## amorphous In-Ga oxide (In:Ga = 1:2), O atom (bonded to 1 In and 3 Ga at 1.90 to 2.26 Å), defect-free, quenched sample 6
r2SCAN meta-GGA results
remark: such values missed their lab check; a learned potential made the glass; the sign means little, as η is near 1
oxygen-17 quadrupolar coupling C_Q: 1.59 MHz
electric-field-gradient (EFG) asymmetry η: 0.90

## bare W(110), C atom (bonded to H and 2 C, and to 3 W of the surface; one of 2 alike) of intact adsorbed MgCp2, coverage 0.88 per nm²
r²SCAN ΔSCF on r²SCAN+rVV10 geometries results
remark: not checked against measurements; partly dissociated, with a bond stretched by over 18%
core-level C 1s binding-energy shift (relative to C bonded to H, 2 C and Mg in gaseous MgCp2, after adding the adsorbate-free surface's work function): -0.37 eV
initial-state part of the C 1s shift (relative to C bonded to H, 2 C and Mg in gaseous MgCp2, after adding the adsorbate-free surface's work function): 2.53 eV
final-state (screening) part of the C 1s shift (relative to C bonded to H, 2 C and Mg in gaseous MgCp2, after adding the adsorbate-free surface's work function): -2.90 eV

## the reaction Ta((CH3)3CN)(N(CH3)2)2(NH2)* → Ta((CH3)3CN)(N(CH3)2)(NH2)* + N(CH3)2* on N-terminated ε-TaN(10-11)
optB88-vdW//rev-vdW-DF2 results
remark: the same calculation in rev-vdW-DF2 missed its lab check
forward barrier E_a,fwd, referenced to the adsorbed reactant: 0.42 eV

## hydroxylated α-Al2O3(0001), with 15.3 bridging OH per nm², band of the O-H stretch of hydrogen-bonded OH bonded to two Al (the lower in wavenumber of 2 such; one mode per cell) at the reacting site after the step O-SiMe3* + ZnEt2 → O-ZnEt* + SiMe3Et (earlier: SiMe3(NMe2) binds at O-H and loses NMe2 as HNMe2), 1.4 nm² cell
r²SCAN+rVV10 results
remark: such values missed their lab check in r2SCAN+rVV10; the product may have lower forms
harmonic frequency: 3496 cm⁻¹
harmonic vibrational frequency upon H-to-D isotopic substitution: 2546 cm⁻¹

## α-cristobalite SiO2(101) slab bearing 4.9 NH2 per square nanometer of surface, gain peak (mostly the antisymmetric N-H stretch of weakly hydrogen-bonded NH2 bonded to Hf and Si) in the infrared difference spectrum (after less before, reacting groups only, field normal to the surface, 20 cm-1 line width) of the step N-H* + HfCl4 → N-HfCl3* + HCl, in-plane cell area of 1.6 nm²
r²SCAN+rVV10 results
remark: not checked against measurements; one of several forms of this termination; the product may have lower forms
IR intensity gain per cell, expressed as a single line of equal peak height: 22 km/mol

## pre-reaction complex of the gas-phase ligand exchange VCl4 + Al(C2H5)3 → V(C2H5)Cl3 + Al(C2H5)2Cl, S = 1/2
ωB97X-D3(BJ) results
entropy minus the summed entropies of the isolated reactants, all at 1 bar and 298 K: -166.2 J/(mol K)
net Hirshfeld charge on the first reactant moiety: 0.24 e
sum of atomic spin populations over the first reactant: 1.00

## hydroxylated monoclinic HfO2(-111) with 2.3 terminal and 2.3 bridging OH per nm², ordered monolayer of the silanetriol C12H28O3Si (O-H* + R-Si(OH)3 → O-Si(OH)2R* + H2O, R = dodecyl), surface density 2.29 molecules per nm², 1 in each cell
rev-vdW-DF2 results
remark: not checked against measurements; the silanes aren't cross-linked; protons moved, so the layer isn't quite the equation's product; includes a rearrangement of the surface
reaction energy per molecule relative to the uncoated surface and gas-phase molecules (negative = favorable): -2.47 eV
area-normalised energy of reaction between the uncoated substrate and the vapour (negative when exothermic): -5.6 eV/nm²

## amorphous In-Zn mixed oxide with a molar In-to-Zn ratio of 1:2, O atom (bonded to 2 In and 2 Zn; 2.83 Å from the defect) at an O vacancy holding one H (charge +1; as H on metal; the missing O was bonded to 2 In and 1 Zn; nearest metals Zn at 1.8 Å, In at 2.0 Å, In at 2.3 Å, In at 3.2 Å and Zn at 3.5 Å)
r2SCAN meta-GGA results
remark: not checked against measurements; a learned potential made the glass; without the cell's charged background, about 0.2 eV higher per unit of positive charge; with the core hole its sign may differ
O 1s binding energy shift without final-state effects, relative to the O average in the defect-free film: 0.46 eV
defect-induced initial-state shift in the O 1s binding energy of the same atom: 0.28 eV

## In-Ga-Zn oxide (amorphous, 1:4:1 metal atomic ratio), O atom (bonded to 2 In and 1 Ga at 1.83 to 2.14 Å), undefected host, quenched structure no. 7
HSE06 on r²SCAN geometries results
remark: such values missed their lab check; a learned potential made the glass
oxygen-17 quadrupolar coupling C_Q: 5.79 MHz

## 3C-silicon carbide [#216], substitutional nickel on the silicon site, 3C polytype, charge 0, spin 1, about Cs symmetry, nucleus: Ni with 4 C at 1.95 to 1.96 Å, part of the defect and with the most spin
HSE06 hybrid DFT results
remark: transition-metal guests' couplings missed their lab check; much of the isotropic part may be the PAW potential's error; the orbital term is left out, and may be large
⁶¹Ni principal hyperfine coupling constant of smallest magnitude: 7.58 MHz
⁶¹Ni A-tensor principal value (middle by magnitude): 20.8 MHz
largest-magnitude eigenvalue of the nickel-61 hyperfine coupling tensor: 77.8 MHz
core-polarization contribution to the ⁶¹Ni isotropic hyperfine coupling constant: 54.2 MHz

## Si(110) slab with every first-layer Si singly terminated by H, N atom (in N2, which has no bond to the surface; bonded to N; one of 2 alike) of reacted N2O (split into N2 (with no bond to the surface) and O (on Si)), coverage = 0.80/nm2
r²SCAN ΔSCF on r²SCAN+rVV10 geometries results
remark: not checked against measurements; other products may be lower; less sure, as electrons probably drifted into a level that the hole pulls down; a charge-transfer final state, so the main line may lie higher
N 1s binding energy shift relative to N bonded to N in gas-phase N2O: -2.50 eV
final-state effect on the nitrogen 1s core-level shift from nitrogen bonded to another N atom in an isolated N2O molecule: -2.52 eV

## thermal ALD of Ir on Ir(211) using sequential pulses of Ir(C2H4)2(acac), O3 and H2, doses: 10 Pa for 2 s then 100 Pa for 10 s then 100 Pa for 10 s, with 5 s purges, acac: acetylacetonate
a mean-field microkinetic model on rev-vdW-DF2 (worse than guessing on published processes) results
remark: this model missed its lab check; every site acts as a step edge in the model; the model has no sink for the precursor's carbon, so any that stays limits growth; self-limited growth
net Ir loading per cycle at T = 200 °C: 2.2 atoms/nm²
net Ir loading per cycle at T = 300 °C: 1.9 atoms/nm²

## bulk ZrF4 [C2/c], etch reaction ZrF4(s) + 2 H2O(g) → ZrF2(OH)2(g) + 2 HF(g)
ωB97M-V//r²SCAN+rVV10 results
remark: only r2SCAN+rVV10 has a lab check's verdict
overall energy of reaction per atom etched: 3.62 eV

## gas-phase reaction MoH2Cp2 + Si(NH2)4 → MoH2(NH2)Cp + Si(NH2)3(cyclo[CHCHCHCHCH]), second reactant: a molecular model of an amino group; surface modeled: silicon nitride
PBE0-D3(BJ)//ωB97X-D3(BJ) results
remark: not checked against measurements
ΔH_r(T = 298 K): 261.5 kJ mol⁻¹

## amorphous In-Ga-Zn oxide (In:Ga:Zn = 2:3:1), O atom (bonded to 2 In and 1 Ga at 1.86 to 2.14 Å), defect-free, quenched sample 6
HSE06 on r²SCAN geometries results
remark: such values missed their lab check; a learned potential made the glass
oxygen-17 quadrupolar coupling C_Q: 5.35 MHz

## wurtzite gallium nitride [#186], interstitial molybdenum diffusion, path: the lowest for long-range travel within one plane, charge +3
HSE06 hybrid DFT results
remark: a change of spin could lower the barrier; a doubtful electronic state; not checked against measurements
barrier height for migration: 2.09 eV
activation volume for migration (positive when the barrier increases with pressure): 4.1 Å³

## Co 4-atom cluster supported on TiN(111) with a complete NH layer occupying the next layer of N sites, minimum-energy configuration found, non-reacted with the surface
RPBE results
remark: the same calculation in r2SCAN+rVV10 missed its lab check; rests on an intact structure that is metastable against reacting with the surface; an idealized termination
formation energy per atom with respect to bulk metal: 1.52 eV
average binding energy per atom of the supported cluster, free-atom reference (positive = bound): 2.83 eV

## C substituting for O, with H added, near the a-Al2O3/a-InGaZn4O7 interface, 6.6 Å deep in a-InGaZn4O7, measured from interface 1
HSE06 hybrid DFT results
remark: one site in one model; includes a wider rearrangement of the stack; an unsure charge correction; not checked against measurements
binding energy with respect to atomic H (positive = exothermic binding), q = +4 → +4: 1.76 eV

## solution-phase reaction H2O2 + GeF2(OH)(OSiH3) → GeF2(OH)(OOH) + SiH3(OH) (solvent: water), pure water as a continuum only, non-dissociated solutes at 1 mol/L
r²SCAN-D4/SMD//B3LYP-D4 results
remark: checked against only a few measurements
reaction free energy at 25 °C: 20.4 kJ mol⁻¹

## InGaZnO4 (amorphous, surface OH: 6.9 nm⁻²), gain peak (mostly the bend of OH bonded to Ga) in the infrared difference spectrum (after less before, reacting groups only, field normal to the surface, 20 cm-1 line width) of the step O-SnMe3* + H2O → O-SnMe2(OH)* + CH4 (earlier: SnMe4 binds at O-H and loses Me as CH4), in-plane cell area of 1.2 nm²
r²SCAN+rVV10 results
remark: such values missed their lab check in r2SCAN+rVV10; one small patch, and a learned potential made the glass; the product may have lower forms
harmonic frequency: 1019 cm⁻¹

## adlayer of MoCp on Si-terminated Mo5Si3(110), in-plane cell area 1.68 nm²
rev-vdW-DF2 results
remark: not checked against measurements; at best metastable in rev-vdW-DF2; a forced packing, past saturation
E_f per adsorbate at 5.4 nm⁻² (average, referenced to Mo(s), CH4(g) and H2(g)): 5.77 eV

## Co substituting for Cu at the Σ5 (310)[001] symmetric tilt grain boundary in θ-CuAl2, solute coverage 1.1 atoms/nm²
PBEsol + Landauer transport results
remark: the same calculation in r2SCAN missed its lab check on pure metals' clean boundaries; may include another fault beside the boundary; may not be converged
increase in resistance-area product over the clean boundary: 0.047 fΩ m²
resistance-area product: 0.494 fΩ m²
1 − T̄ (T̄ = mean electron transmission probability): 32.1 %
Landauer conductance per unit area: 0.6496 ×10¹⁵ S/m²

## loss of one Cl atom from adsorbed AlCl2I to the surface, forming AlClI* and Cl*, on Al-terminated NiAl(100)
rev-vdW-DF2 results
Al-Cl bond length in the transition state (breaking bond): 3.24 Å
TS imaginary mode frequency with a frozen slab (absolute value): 89 cm⁻¹
net charge on the adsorbate at the saddle point (Bader partitioning): -1.50 e
ΔE_ZPE‡ for the forward reaction: -0.02 eV

## an O vacancy near the interface of amorphous HfO2 on monolayer WS2, 6.1 Å into the amorphous HfO2 from interface 2, at a site bonded to 3 Hf, Fermi level at the VBM of monolayer WS2, against O2 molecules
HISS results
remark: one site in one model; not checked against measurements
ΔH_f (q = +1): 3.71 eV
ΔH_f (q = 0): 6.58 eV

## CH2 adsorbed on Mo(110) precovered with 2.7 CH2CHCH2 per nm², 1.12 nm² cell
rev-vdW-DF2 results
adsorbate net charge from Bader charge analysis: -0.83 e
adsorption-induced work function change: -0.08 eV
wavenumber of the stiffest harmonic adsorbate mode: 2950 cm⁻¹

## amorphous In-Ga mixed oxide with a molar In-to-Ga ratio of 1:1, In atom (bonded to 6 O; 2.65 Å from the defect) at an O vacancy holding one H (charge -1; as H on metal; the missing O was bonded to 3 In and 1 Ga; nearest metals Ga at 1.9 Å, In at 2.4 Å, In at 2.6 Å, In at 2.7 Å and In at 3.1 Å)
LAK on r²SCAN geometries results
remark: such values missed their lab check, which had only other elements; a learned potential made the glass; it may ionize in a larger cell; metals trap two of the electrons, and in HSE06 such forms are almost never as stable as charge +1; includes a lasting rearrangement of the glass
QCC C_Q for In-115: -185 MHz

## amorphous Ga-Zn mixed oxide with a molar Ga-to-Zn ratio of 1:1, Ga atom (with a share of the trapped electrons; neighbours O at 1.88, 1.91 and 1.92 Å; nearest metal Ga at 2.54 Å; 1.66 Å from the defect) at an O vacancy (charge 0; the missing O was bonded to 2 Ga and 1 Zn; nearest metals Ga at 1.5 Å, Ga at 1.7 Å, Zn at 2.5 Å, Ga at 3.5 Å and Ga at 3.8 Å)
r2SCAN meta-GGA results
remark: not checked against measurements; a learned potential made the glass; with the core hole its sign may differ
Ga 1s binding energy shift without final-state effects, relative to the Ga average in the defect-free film: 0.44 eV
defect-induced initial-state shift in the Ga 1s binding energy of the same atom: 0.23 eV

## C on Si's site near the interface of nitrided SiO2 on the polar faces of 4H-SiC, 0.7 Å from interface 1 into the 4H-SiC, Si-face (0001) 4H-SiC in contact with nitrided SiO2
TASK results
remark: one site in one model; shallow levels aren't counted
equilibrium charge state for E_F = E_VBM of 4H-SiC: 1 e
stable charge state at the CBM of 4H-SiC: -2 e

## polar orthorhombic HfO2 (space group Pca2_1) with 3.12% of the cations replaced by Mg and 3.12% by W, zero stress, single Hf30MgWO64 SQS, homogeneous polarization switching via the tetragonal phase
r²SCAN+rVV10 results
remark: the tetragonal structure is no minimum here, so the path may pass by others
average volume per cation in the transition-state structure: 33.08 Å³
calculated bandgap energy (at the transition state): 3.05 eV

## SiCl2 adsorbed on Rh(100)
r²SCAN+rVV10//rev-vdW-DF2 results
remark: the same calculation in rev-vdW-DF2 missed its lab check; some starts fell apart, so it may be short-lived
adsorption energy E_ads (negative = bound): -4.21 eV
E_f [HCl(g)/SiH4(g)/H2(g) reference]: -4.12 eV

## La,Ta co-doped antipolar orthorhombic Pbca ZrO2 with 6.25% La and 6.25% Ta on the cation sites, polar-phase (001) in-plane lattice, ε_∥ = 0%, this phase in its lowest-energy epitaxial orientation, single quasirandom Zr28La2Ta2O64 supercell
r²SCAN+rVV10 results
ECN(La): 6.9
mean interatomic distance from La to its bonded neighbors: 2.379 Å
ECN(Zr): 6.8
mean interatomic distance from Zr to its bonded neighbors: 2.151 Å
ECN(Ta): 6.8
mean interatomic distance from Ta to its bonded neighbors: 2.054 Å

## Al diffusion along the (21-31) twin boundary in hcp Ru
DFT (PBEsol) results
remark: the same calculation in r2SCAN missed its lab check
excess energy of Al on a substitutional site over the most favorable Al configuration there: 0.00 eV
substitutional aluminum–ruthenium vacancy pair energy relative to the most stable aluminum state there: 1.24 eV
energy penalty for Al as an interstitial or interstitialcy relative to its most stable state there: 1.09 eV